Simulation summary

Within HSE, HfRhNiCu [#47] (+1.6% biaxial strain in the (001) plane, other dimensions held) is found to have a density of states within about 0.2 eV of the Fermi energy of 0.227 states/eV per atom, an avg. Fermi velocity vF of 3.552 10⁵ m/s, a strain energy of 9.231 meV atom⁻¹ and a direction-averaged in-plane stress σip (positive for tension) of 6.454 GPa.